Computed values

With GGA-PBEsol, we obtain for YScCO in #186 an extinction coefficient at 193 nm of 1.478. With GGA-PBEsol, we obtain for MoCl3 in Pm-3m (at 1 GPa) (remark: doubtful) an extinction coefficient at 193 nm of 1.017. Calculations on Sr₃Sn₂GeF₁₈ in #155 with G0W0+BSE yield an extinction coefficient at 193 nm of 0.000. With GGA-PBEsol, we obtain for NaAlTiSe4 in I-4 an extinction coefficient at 193 nm of 1.504. Calculations on CaGeS₂ in #227 with GGA-PBEsol yield an extinction coefficient at 193 nm of 2.599. Calculations on NaCu₃ZrSe₂S₂ in #35 with GGA-PBEsol yield an extinction coefficient at 193 nm of 1.653. Calculations on sodium hydrogen selenide (NaHSe) in #12 with rev-vdW-DF2 (remark: doubtful) yield an extinction coefficient at 193 nm of 1.055. With GGA-PBEsol, we obtain for MgCd3SeTe3 in P3m1 an extinction coefficient at 193 nm of 2.208.